First-principles data

* melt-quenched amorphous AlSiHfOx (Al:Si:Hf = 83:9:8): r2SCAN+rVV10 (remark: a learned potential made the glass) density ρ 3.768 g/cm^3, Young's modulus of elasticity 155 GPa, mean coordination of the cations 4.74, mean nearest-neighbour bond distance 1.832 Å, energy of formation from the elements -3.24 eV/atom